Simulation summary

formula  symmetry  case  method  remark  result
BeAg2TiS4  I-42m, #121  uniaxial [100] strain of -3%  DFT-r2SCAN  -  volume 20 Å³/atom
Cu3AsTe2Se2  C2, #5  uniaxial [001] strain of +2%  DFT-HSE06  -  energy relative to the unstrained cell 1.335 meV/atom; uniaxial stress, positive in tension 0.884 GPa
PtAu3  C2/m, #12  +2.4% isotropic strain within the (001) plane  r²SCAN+SOC  doubtful: the average over energy may be far from the value at the Fermi level itself, and can even change the other way  density of states within about 0.2 eV of the Fermi level 0.372 states/eV per atom
CdHg2ZnTe3S  Pm, #6  -  DFT-PBEsol  -  transverse speed of sound in a polycrystal 1.500 km/s; elastic Debye temperature 161.1 K
ZrSn2C3  Imm2, #44  -  DFT (LDA)  -  formation energy 0.6 eV/atom
Cs2KRbCa4Sb4  I4mm, #107  -  SCAN+rVV10  -  electron effective mass 0.63 m_e
NbS2  R-3m  at 1 GPa  BEEF-vdW  -  lowest optical phonon at the zone centre (negative if imaginary) 209.7 cm⁻¹
zinc blende mercuric telluride  -  uniaxial [111] strain of -1%  DFT-PBEsol  -  energy relative to the unstrained cell 0.532 meV/atom; uniaxial stress, positive in tension -0.511 GPa
Zr4AgGa  I422, #97  -  DFT-PBEsol  -  lowest optical phonon at the zone centre (negative if imaginary) 96.41 cm⁻¹; resistivity from phonons at 300 K (in the basal plane) 145.6 μΩ cm; resistivity from phonons at 300 K (along c) 58.38 μΩ cm; electron-phonon coupling constant λ 0.568; electrons' mean free path at 300 K 2.430 nm
Ir2Bi2SeS  P21, #4  -  DFT-HSE06  -  mean distance from Se to its 4 nearest neighbours 2.567 Å; mean distance from S to its 4 nearest neighbours 2.516 Å
Ga4PAsSb2  P-4m2, #115  with the lattice vectors of In4PAsSb2  SevenNet-l3i5 (machine-learned potential)  -  lowest optical phonon at the zone centre (negative if imaginary) 51.96 cm⁻¹
Ca2Ge2Te3Se  Pm, #6  -  DFT-r2SCAN  -  density 4.974 g/cm³; mean distance to the nearest neighbour 2.965 Å; lattice constant a 7.468 Å; lattice constant b 4.314 Å; lattice constant c 7.537 Å; β of the conventional cell 109.1 °
CsBaF3  R3c, #161  -  G0W0+BSE  -  refractive index at 589 nm with excitons 1.542
Pd5Cd  P2/m, #10  -  DFT-r2SCAN  -  lattice constant a 3.877 Å; lattice constant b 3.988 Å; lattice constant c 6.326 Å; density 11.49 g/cm³; mean distance to the nearest neighbour 2.767 Å; mean distance from Cd to its 12 nearest neighbours 2.810 Å
Zr2RuZn  P4/mmm  -  DFT-r2SCAN  -  density of states within about 0.2 eV of the Fermi level 0.391 states/eV per atom; Drude plasma energy (mean over directions) 3.275 eV; Drude plasma energy (in the basal plane) 3.274 eV; Drude plasma energy (along c) 3.277 eV; resistivity times mean free path, ρλ (mean over directions) 22.76 10⁻¹⁶ Ω m²; resistivity times mean free path, ρλ (in the basal plane) 24.28 10⁻¹⁶ Ω m²
Mn2W  I4/mmm, #139  -  r²SCAN+rVV10  -  volume 14 Å³/atom